AgTeSe2 (space group No. 139)
functional: r²SCAN
remark: doubtful: the cell and its end members may not have kept one structure
mixing energy relative to AgTe3 and AgSe3 in the Im-3m structure: -29.44 meV/atom